First-principles data

Calculations on Mo2SSe3 (P3m1, no. 156) with PBE0@PBE yield a computed VBM–CBM gap of 1.59 eV.